DFT results

We ran HSE06-D3(BJ)//r2SCAN+rVV10 on the reaction TaCl5 → TaCl4* + Cl* (dissociative adsorption) on bare Si(100), with buckled dimers (p(2×2)) (1.18 nm² cell) (remark: not checked against measurements; its electronic state is in doubt) and found that its ΔE_rxn (separated reactants → product) is -2.67 eV.

When CH₃CH₂I* dissociation into CH₂CH₂I* + H* on the Ir(111) surface at an acac coverage of 3.1 nm⁻² (1.61 nm² cell, acac: acetylacetonate) is calculated with optB88-vdW//rev-vdW-DF2 (remark: not checked against measurements; the layer rearranges into a higher form than its reference, and a lower one may exist; an adsorbed state may be short-lived; the layer rearranges into a lower form than its reference; the layer has a lower arrangement that the search missed; the search may have missed a lower arrangement of the layer), the ΔrE for separately adsorbed species is 0.11 eV.

When the reaction Al(CH3CH(CH2)CH3)2(MeCp)* → Al(CH3CH(CH2)CH3)(MeCp)* + CH3CH(CH2)CH3* on Al-terminated D023-ZrAl3(110) is calculated with rev-vdW-DF2 (remark: this method puts whole depositions too far uphill), the ΔrE for separately adsorbed species is -0.56 eV.

We ran RPBE//rev-vdW-DF2 on surface decomposition of CH₂* to CH* + H* on the Al termination of Ni₂Al₃(10-11) (remark: not checked against measurements) and found that its ΔrE for separately adsorbed species is -0.43 eV.

When AlHI* → AlH* + I* on Al/Cu-terminated θ-CuAl₂(101) is calculated with optB88-vdW//rev-vdW-DF2 (remark: this method puts whole depositions too far uphill), the ΔrE for separately adsorbed species is -0.03 eV.

When OH* dissociation to H* and O* on the Al-terminated NiAl(100) surface is calculated with rev-vdW-DF2 (remark: not checked against measurements), the ΔrE for separately adsorbed species is -0.44 eV.

We ran optB88-vdW//rev-vdW-DF2 on the surface step HCl_ads → Cl_ads + H_ads on NbSi₂(10-12) (Si-terminated) with 3.9 SiCl per nm² preadsorbed (1.53 nm² surface supercell) (remark: not checked against measurements) and found that its ΔrE for separately adsorbed species is -0.80 eV.

We ran r2SCAN+rVV10//rev-vdW-DF2 on the surface reaction SiFI_ads → SiI_ads + F_ads on CoSi₂(110), Co/Si termination (remark: not checked against measurements) and found that its ΔrE for separately adsorbed species is -0.25 eV.

When the reaction As-As + HF → As-F + H-As of one molecule with one As-As bond in As₂Se₃ in non-crystalline form (one 2.55 Å target bond screened for a low TS, attacked As coordinated by 2 Se and 1 As, leaving As coordinated by 2 Se and 1 As at 101° and 103° to the bond) is calculated with PBE0-D3(BJ) on r2SCAN+rVV10 geometries (remark: the same calculation in r2SCAN+rVV10 missed its lab check on reaction energies; a learned potential made the glass), the E(product) − E(empty glass) − E(free molecule) is 0.12 eV.

When the reaction O-H* + O-Ta(NtBu)(NMe2)2* → (O)2Ta(NtBu)(NMe2)* + HNMe2 (later ligand exchange; following O-H* + Ta(NtBu)(NMe2)3 → O-Ta(NtBu)(NMe2)2* + HNMe2; the grafted Ta is bonded to one O of the surface) on OH-covered a-SiO₂ with 4.1 OH sites per nm² (1.45 nm² surface cell) is calculated with r2SCAN+rVV10 (remark: not checked against measurements; may be largely strain; one patch of a glass that a learned potential made), the energy of reaction including desorption of the gaseous product is 0.41 eV, the reaction energy to the adsorbed products, before desorption is -0.39 eV and the energy cost of releasing the product molecule from the surface into the gas phase is 0.80 eV.

When the reaction N-SiH(NMe2)2* + N → N-SiH(NMe2)(NMeCH2)* + NH (hydrogen abstraction by a radical; following N-H* + SiH(NMe2)3 → N-SiH(NMe2)2* + HNMe2; the grafted Si is bonded to one NH of the surface) on β-Si3N4(0001) with 6.0 NH2 and 6.0 NH per nm² (1.50 nm² cell) is calculated with rev-vdW-DF2//r2SCAN+rVV10 (remark: not checked against measurements), the overall reaction energy ΔE (isolated reactants → isolated products) is 0.33 eV, the reaction energy ΔEr before product desorption, referenced to the separated reactants is -0.05 eV and the energy cost of releasing the product molecule from the surface into the gas phase is 0.38 eV.

When the reaction CH3CH2CH2CH3* → CH3CH2CH2CH2* + H* on Al/Ru-terminated RuAl(110) is calculated with rev-vdW-DF2 (remark: not checked against measurements), the ΔrE for separately adsorbed species is -0.14 eV.